Calculated properties

DFT-r2SCAN predicts that PbAl2CaSi (P3m1) (remark: doubtful: it includes the strain energy of another functional's geometry) has an E_form of -0.2 eV atom⁻¹.

DFT (LDA) predicts that NiPtFeMn (R3m) (remark: not the ground state; doubtful: it includes the strain energy of another functional's geometry) has an E_form of 0.2 eV atom⁻¹.